DFT results

## Nb3Te4S2 (C2/m)
r2SCAN+rVV10 results
atomic volume: 24.8 Å³ per atom

## PtAu (P4/nmm)
r2SCAN results
atomic volume: 16.4 Å³ per atom

## CuBe2GaS4 (I-42m)
HSE06 results
atomic volume: 16.5 Å³ per atom

## Sc4NiTe (P21/m)
r2SCAN results
atomic volume: 21.0 Å³ per atom

## Ca8Ti15SiO40 (Cm)
r2SCANh results
atomic volume: 12.6 Å³ per atom

## ThTaN3 (Pm-3m)
r2SCAN+rVV10 results
atomic volume: 13.2 Å³ per atom

## Ta2NbC2 (R-3m)
r2SCAN results
atomic volume: 12.8 Å³ per atom

## Au5Pb (P-62m)
r2SCAN+rVV10 results
atomic volume: 19.8 Å³ per atom